First-principles data

| Formula | Case | Functional | Remark | log10 of the net rate per site in s⁻¹ at 150 °C, ignoring competing reactions | log10 of the net rate per site in s⁻¹ at 250 °C, ignoring competing reactions | log10 of the net rate per site in s⁻¹ at 350 °C, ignoring competing reactions | log10 of the net rate per site in s⁻¹ at 450 °C, ignoring competing reactions |
|---|---|---|---|---|---|---|---|
| amorphous Si3N4 with 4.3 NH2 and 4.3 NH per nm² | reaction Mo(CO)6 → MoC6O6(NH2)* (in which the surface's Si-N bond parts, with what it took from the surface in brackets), 1.16 nm² cell, gas at 10 Pa | transition-state theory on rev-vdW-DF2//r2SCAN+rVV10 | this method missed its lab check on sticking probabilities; its edge-sharing tetrahedra may be unusually reactive; one patch of a glass that a learned potential made; the product can fall back, so it assumes a further step that takes 1 s; the slab has a lower form; with estimated vibrations | -13.5 | -11.0 | -10.0 | -10.3 |